Computed values

TiWC (P21/c) by r²SCAN => mean Bader charge on titanium atoms 1.45 e, mean Bader charge on tungsten atoms 0.33 e, mean Bader charge on carbon atoms -1.79 e
MgPdCuIn (F-43m) by r²SCAN => mean Bader charge on magnesium atoms 1.60 e, mean Bader charge on palladium atoms -1.24 e, mean Bader charge on copper atoms -0.52 e, mean Bader charge on indium atoms 0.16 e